First-principles data

DFT (PBE) gives α-Al a density ρ of 2.716 g cm⁻³, an average nearest-neighbour interatomic distance of 2.857 Å, an a-axis lattice constant of 4.041 Å and an average distance from the Al site to its 12 nearest neighbors of 2.857 Å. Experiment gives it a density of 2.7 g/cm³ (cubic, 293 K) and a = 4.05 Å (99.5% purity).
DFT (PBEsol) predicts that Zn3InAlO6 in R3m, No. 160 (pressure: 7.5 GPa) has a volume of 11.3 Å³ per atom.
HSE06 hybrid DFT predicts that SiGe in P3m1, No. 156 has a computed minimum direct band gap of 1.360 eV.
DFT (PBE) predicts that Pb2MnO4 in Fmmm, No. 69 has a largest local magnetic moment (spin contribution) of 2.640 Bohr magnetons.